First-principles data

| Formula | System | Functional | Remark | Thermochemical threshold energy at 0 K [eV] |
|---|---|---|---|---|
| dissociative (e,2e) reaction of gas-phase ZrH2F2 leading to neutral ZrH2F and the F⁺ ion | - | CCSD(T)//ωB97X-D3(BJ) | not checked against measurements | 24.29 |
| gas-phase dissociative electron attachment e⁻ + PtHMe3 → PtHMe2⁻ + CH3 | - | PBE0-D3(BJ)//ωB97X-D3(BJ) | not checked against measurements | -0.17 |
| AsCl3⁻ formation by electron attachment to gas-phase AsOCl3 with loss of a neutral oxygen atom | - | r²SCAN-D4//ωB97X-D3(BJ) | not checked against measurements | 1.21 |
| PtH⁻ formation by electron attachment to gas-phase PtH2 with loss of a neutral hydrogen atom | - | B2GP-PLYP-D3(BJ)//ωB97X-D3(BJ) | not checked against measurements | 1.53 |
| the gas-phase dissociative ionization e⁻ + GeH2I → GeH2⁺ (as loosely held pieces) + I + 2 e⁻ | - | CCSD(T)//ωB97X-D3(BJ) | not checked against measurements | 10.64 |
| gas-phase dissociative ionization e⁻ + Mo(O)Et → MoO + C2H5⁺ + 2 e⁻ | - | B2GP-PLYP-D3(BJ)//ωB97X-D3(BJ) | not checked against measurements | 10.83 |
| the gas-phase dissociative ionization e⁻ + IrMeF2 → IrMeF + F⁺ + 2 e⁻ | - | PBE0-D3(BJ)//ωB97X-D3(BJ) | not checked against measurements; a ground state's spin is unsure | 21.95 |
| gas-phase DEA channel HNiPr2 + e⁻ → CH3CHNHCH(CH3)2 + CH3⁻ | parent molecule: diisopropylamine | r²SCAN-D4//ωB97X-D3(BJ) | not checked against measurements | 3.14 |
| the gas-phase dissociative electron attachment e⁻ + NbOF → NbF + O⁻ | - | PBE0-D3(BJ)//ωB97X-D3(BJ) | not checked against measurements | 5.89 |
| the gas-phase dissociative electron attachment e⁻ + CoCp(NH3) → CoCp⁻ + NH3 | - | ωB97M-V//ωB97X-D3(BJ) | not checked against measurements; a structure keeps a stray imaginary mode | 0.63 |
| gas-phase dissociative ionization e⁻ + Fe(CO)3(CNMe) → Fe(CO)3⁺ + CNMe + 2 e⁻ | CNMe: methyl isocyanide | r²SCAN-D4//ωB97X-D3(BJ) | not checked against measurements; a ground state's spin is unsure | 9.67 |
| the gas-phase dissociative electron attachment e⁻ + Mo(CO)5(PMe3) → Mo(CO)4(PMe3)⁻ + CO | - | ωB97M-V//ωB97X-D3(BJ) | not checked against measurements | 0.37 |
| dissociative ionization of gaseous CH3CF=CH2 to CH2CFCH2⁺ + H + 2e⁻ by electron impact | parent molecule: 2-fluoropropene | PBE0-D3(BJ)//ωB97X-D3(BJ) | - | 12.22 |
| the gas-phase dissociative ionization e⁻ + AlH(NMe2)2 → Al(NMe2)2⁺ + H + 2 e⁻ | - | CCSD(T)//ωB97X-D3(BJ) | not checked against measurements | 9.98 |
| dissociative (e,2e) reaction of gas-phase HC3N leading to neutral NCCC and the H⁺ ion | parent molecule: cyanoacetylene | B2GP-PLYP-D3(BJ)//ωB97X-D3(BJ) | this method's mean absolute error is over its lab check's limit; spin-contaminated | 19.49 |
| gas-phase ion-pair formation e⁻ + nOctSH → CH2CH2CH2CH2CH2CH2SH⁻ (rearranged) + C2H5⁺ + e⁻ | parent molecule: 1-octanethiol | PBE0-D3(BJ)//ωB97X-D3(BJ) | not checked against measurements | 9.34 |
| gas-phase EI fragmentation P2H4 + e⁻ → [PH2]⁺ + PH2 + 2e⁻ | parent molecule: diphosphane | PBE0-D3(BJ)//ωB97X-D3(BJ) | not checked against measurements | 12.40 |
| gas-phase dissociative ionization e⁻ + Ga(NHMe)3 → Ga(NHMe)2 + NHMe⁺ (rearranged) + 2 e⁻ | - | B2GP-PLYP-D3(BJ)//ωB97X-D3(BJ) | not checked against measurements | 9.47 |
| the gas-phase dissociative ionization e⁻ + SiHBrI2 → SiHI2⁺ + Br + 2 e⁻ | - | CCSD(T)//ωB97X-D3(BJ) | not checked against measurements | 11.05 |
| gas-phase dissociative ionization e⁻ + MoCl4(NMe2) → MoCl4⁺ + NMe2 + 2 e⁻ | - | ωB97M-V//ωB97X-D3(BJ) | not checked against measurements | 10.61 |
| gas-phase dissociative ionization e⁻ + GaBr3(thf) → GaBr3 + THF⁺ + 2 e⁻ | thf: tetrahydrofuran | r²SCAN-D4//ωB97X-D3(BJ) | not checked against measurements | 10.05 |
| the gas-phase dissociative ionization e⁻ + SiHCl2Br → SiCl2Br⁺ + H + 2 e⁻ | - | ωB97M-V//ωB97X-D3(BJ) | not checked against measurements | 11.54 |
| gas-phase dissociative ionization e⁻ + SiCl3(dmae) → SiCl3⁺ + dmae + 2 e⁻ | dmae: 2-dimethylaminoethoxo | PBE0-D3(BJ)//ωB97X-D3(BJ) | not checked against measurements | 12.65 |
| gas-phase dissociative ionization e⁻ + SnF4(thf) → SnF4 + THF⁺ + 2 e⁻ | thf: tetrahydrofuran | r²SCAN-D4//ωB97X-D3(BJ) | not checked against measurements | 10.02 |